## CuRbS (space group I4/mmm, #139), started as I4/mmm
r2SCAN results
relative permittivity εr (electronic contribution, averaged over directions): 3.288
directionally averaged long-wavelength refractive index: 1.813
ne − no: -0.215

## GaLi2Se4Tl (space group I-4, #82)
r²SCAN+D4 results
relative permittivity εr (electronic contribution, averaged over directions): 6.243
directionally averaged long-wavelength refractive index: 2.498

## Cu2GaAlTe2Se2 (space group C2)
HLE16 results
relative permittivity εr (electronic contribution, averaged over directions): 7.090
directionally averaged long-wavelength refractive index: 2.663

## As2Ga7P5 (space group R3m, #160), on the lattice of Al7P5As2
PBEsol results
remark: doubtful
relative permittivity εr (electronic contribution, averaged over directions): 11.58
directionally averaged long-wavelength refractive index: 3.403

## BrCl2Li3 (space group Imm2, #44)
PBEsol results
relative permittivity εr (electronic contribution, averaged over directions): 2.650
directionally averaged long-wavelength refractive index: 1.628

## Rb2NaRhI4Br2 (space group C2/m), at 1 GPa
r2SCAN results
relative permittivity εr (electronic contribution, averaged over directions): 4.134
directionally averaged long-wavelength refractive index: 2.033

## HgGa2S2Se2 (space group C2), +3% shear strain between [100] and [010]
PBEsol results
remark: doubtful
relative permittivity εr (electronic contribution, averaged over directions): 7.949
directionally averaged long-wavelength refractive index: 2.820

## AgInCl4 (space group I-4), at 3 GPa
AK13 results
relative permittivity εr (electronic contribution, averaged over directions): 2.910
directionally averaged long-wavelength refractive index: 1.706

## Th4N4I3Br (space group I4mm)
EV93 results
relative permittivity εr (electronic contribution, averaged over directions): 5.335
directionally averaged long-wavelength refractive index: 2.310
ne − no: -0.363

## F4MgRbTl (space group I4mm, #107)
LDA results
relative permittivity εr (electronic contribution, averaged over directions): 2.775
directionally averaged long-wavelength refractive index: 1.666
ne − no: -0.060

## Al4AsB2P5 (space group P3m1, #156)
PBEsol results
remark: doubtful
relative permittivity εr (electronic contribution, averaged over directions): 9.633
directionally averaged long-wavelength refractive index: 3.104

## ClN3Pb (space group P21/m, #11), +0.8% uniaxial strain along [001]
SG4 results
relative permittivity εr (electronic contribution, averaged over directions): 5.274
directionally averaged long-wavelength refractive index: 2.297

## H4MgCdO4 (space group P1)
r2SCAN results
relative permittivity εr (electronic contribution, averaged over directions): 2.885
directionally averaged long-wavelength refractive index: 1.698

## Br3ClCsMgRb (space group Imm2, #44)
PBEsol results
relative permittivity εr (electronic contribution, averaged over directions): 2.975
directionally averaged long-wavelength refractive index: 1.725

## Cs4ORb2Te2 (space group C2/m, #12)
r²SCAN+D3(BJ)-ATM results
relative permittivity εr (electronic contribution, averaged over directions): 3.967
directionally averaged long-wavelength refractive index: 1.992

## CsF6Fr2Sc (space group I4/m, #87)
r2SCAN results
relative permittivity εr (electronic contribution, averaged over directions): 2.330
directionally averaged long-wavelength refractive index: 1.526
ne − no: 0.005

## Cu2S5Sr2Th (space group C2/m, #12)
PBEsol results
remark: doubtful
relative permittivity εr (electronic contribution, averaged over directions): 7.421
directionally averaged long-wavelength refractive index: 2.724

## Cl6HgPb (space group R-3, #148)
PBEsol results
remark: doubtful
relative permittivity εr (electronic contribution, averaged over directions): 6.428
directionally averaged long-wavelength refractive index: 2.535

## Ba2HfPtO6 (space group Fm-3m)
r2SCAN results
relative permittivity εr (electronic contribution, averaged over directions): 5.412
directionally averaged long-wavelength refractive index: 2.326
ne − no: 0.000

## CaIn2O4 (space group P21/m)
r²SCAN+D4 results
relative permittivity εr (electronic contribution, averaged over directions): 3.795
directionally averaged long-wavelength refractive index: 1.948

## Ba6MgO8Zn (space group R32, #155)
r²SCAN+D4 results
relative permittivity εr (electronic contribution, averaged over directions): 3.921
directionally averaged long-wavelength refractive index: 1.980
ne − no: 0.011

## B2NP (space group Pmc21, #26)
PBEsol results
remark: doubtful
relative permittivity εr (electronic contribution, averaged over directions): 9.563
directionally averaged long-wavelength refractive index: 3.092

## InO3Y (space group Cm, #8)
PBEsol results
relative permittivity εr (electronic contribution, averaged over directions): 4.813
directionally averaged long-wavelength refractive index: 2.194

## BaHgSe2 (space group Amm2)
LDA results
relative permittivity εr (electronic contribution, averaged over directions): 7.870
directionally averaged long-wavelength refractive index: 2.805